c-BN, defect pair of S on the N site and a N vacancy, charge +1, spin 1/2, about Cs symmetry, nucleus: B with 4 N at 1.55 to 1.56 Å, 2.48 Å from the atom with the most spin, mean of 3 alike by PBEsol on HSE06 geometries (remark: a lower, rearranged state exists) → isotropic ¹¹B hyperfine coupling a 7.55 MHz, axial ¹¹B hyperfine coupling b (A∥ = a + 2b) 0.98 MHz, quadrupole coupling eQVzz/h of ¹¹B 0.26 MHz, net spin on the atom (in its Voronoi cell) 0.008 electrons
3C-SiC, defect pair of B on the Si site and B on the Si site, 3C polytype, charge -1, spin 1/2, about Cs symmetry, nucleus: B with 4 C at 1.67 to 1.79 Å, part of the defect, 1.67 Å from the atom with the most spin by PBEsol on HSE06 geometries → isotropic ¹¹B hyperfine coupling a -13.4 MHz, axial ¹¹B hyperfine coupling b (A∥ = a + 2b) 1.23 MHz, quadrupole coupling eQVzz/h of ¹¹B -0.59 MHz, net spin on the atom (in its Voronoi cell) 0.003 electrons
cubic diamond (C), defect pair of substitutional B and substitutional O, charge 0, spin 1/2, about Cs symmetry, nucleus: B with 3 C at 1.56 to 1.58 Å and 1 O at 1.58 Å, part of the defect, 2.81 Å from the atom with the most spin by PBEsol on HSE06 geometries → isotropic ¹¹B hyperfine coupling a 0.19 MHz, axial ¹¹B hyperfine coupling b (A∥ = a + 2b) 1.18 MHz, quadrupole coupling eQVzz/h of ¹¹B 3.42 MHz, net spin on the atom (in its Voronoi cell) 0.004 electrons